Computed values

Compound & Space group & System & Theory & Ionization energy [eV] \\
\hline
(221) ordered Sr0.25Ca0.75Te surface & #65 & terminated by SrCaTe2 over Ca2Te2, from the bulk band edges & r2SCAN+rVV10 & 4.64 \\